Simulation summary

Within DD-RSH-CAM with spin-orbit coupling, Na₂GeSe₃ (Cmc2₁) is found to have a calculated E_g^dir − E_g (DD-RSH-CAM) of 0.00 eV.
Tl₃InCl₄ (R3̄m) was studied in DD-RSH-CAM with spin-orbit coupling, where its calculated E_g^dir − E_g (DD-RSH-CAM) equals 0.16 eV.
Within DD-RSH-CAM with spin-orbit coupling, BaSrTh₂N₄ (P6̄m2) is found to have a calculated E_g^dir − E_g (DD-RSH-CAM) of 0.04 eV.
Zn₂P₂Se₆ (P3̄1c) was studied in DD-RSH-CAM with spin-orbit coupling, where its calculated E_g^dir − E_g (DD-RSH-CAM) equals 0.17 eV.
Hg₂SiTe₄ (I4̄) was studied in DD-RSH-CAM with spin-orbit coupling, where its calculated E_g^dir − E_g (DD-RSH-CAM) equals 0.00 eV.
Within DD-RSH-CAM with spin-orbit coupling, SnGeI₄ (P2₁) is found to have a calculated E_g^dir − E_g (DD-RSH-CAM) of 0.08 eV.
Within DD-RSH-CAM with spin-orbit coupling, Tl2CdSnSe4 (I-42m) is found to have a calculated E_g^dir − E_g (DD-RSH-CAM) of 0.00 eV.
NaLaSe₂ (R3̄m) was studied in DD-RSH-CAM with spin-orbit coupling, where its calculated E_g^dir − E_g (DD-RSH-CAM) equals 0.58 eV.
BaSrIn₄P₄ (P3̄m1) was studied in DD-RSH-CAM with spin-orbit coupling, where its calculated E_g^dir − E_g (DD-RSH-CAM) equals 0.00 eV.
Within DD-RSH-CAM with spin-orbit coupling, AlSbSe3 (Cmc21) is found to have a calculated E_g^dir − E_g (DD-RSH-CAM) of 0.18 eV.
Within DD-RSH-CAM with spin-orbit coupling, ZnGaSe₂ (P3m1) is found to have a calculated E_g^dir − E_g (DD-RSH-CAM) of 0.00 eV.
Zn₄PTe₂I (I4̄) was studied in DD-RSH-CAM with spin-orbit coupling, where its calculated E_g^dir − E_g (DD-RSH-CAM) equals 0.01 eV.